Simulation summary

r²SCAN run on trigonal Al2B6N5P3 (P3m1, trigonal), uniaxial strain ∥ [1-100]: -2% finished: mean transverse strain = 0.392 %
GGA-PBEsol run on orthorhombic FePt5 (Cmmm, orthorhombic) (remark: doubtful) finished: magnetocrystalline anisotropy (positive for an easy axis) = -0.186 meV/atom, magnetocrystalline anisotropy per volume (positive for an easy axis) = -2.047 MJ/m³
r²SCAN run on tetragonal La2Ni4InSi3 (P-4m2, tetragonal) finished: volume = 17 Å³/atom
OFR2 run on orthorhombic CaFeN3 (Cmcm, orthorhombic) finished: density of states within about 0.2 eV of the Fermi level = 0.618 states/eV per atom
GGA-PBEsol run on tetragonal ZrPt6Cu (P4/mmm, tetragonal), at a pressure of 8 GPa finished: volume = 15 Å³/atom
WC run on monoclinic Cu2Pb2PBi3 (C2, monoclinic) (remark: doubtful: it includes the strain energy of another functional's geometry) finished: energy of formation = 0.3 eV/atom
OFR2 run on Ni5Sn (Cmmm) finished: density of states within about 0.2 eV of the Fermi level = 1.412 states/eV per atom
rVV10 run on W2N3Br3 (Pm) finished: volume = 20 Å³/atom
WC run on hexagonal ZrRuSi (P-62m, hexagonal), uniaxial strain ∥ [11-20]: +3% finished: density of states within about 0.2 eV of the Fermi level = 0.499 states/eV per atom
HSE06 run on Na2ZnSiTe4 (I-4) finished: calculated band gap = 2.6 eV
r²SCAN run on rhombohedral MgHg3S2Se2 (R-3m, rhombohedral) finished: energy of formation = -0.4 eV/atom
MS1 run on orthorhombic U3O8 (Cmmm, orthorhombic), +1.5% (010) biaxial strain (remark: doubtful) finished: density of states within about 0.4 eV of the Fermi level = 0.416 states/eV per atom, spin polarisation near the Fermi level = 82.73 %
PBEsol+DMFT run on orthorhombic TaTiCo3Al3 (Pmm2, orthorhombic) finished: calculated band gap = 0.0 eV
optB86b-vdW run on MnFe5Ga4 (P4/mmm) finished: net moment = 0.4 μB/atom
GGA-PBEsol run on Pt2Si (I4/mmm) finished: bulk modulus = 231 GPa
rev-vdW-DF2 run on GaBiS (C2/m), +0.5% biaxial strain in the (100) plane finished: volume = 27 Å³/atom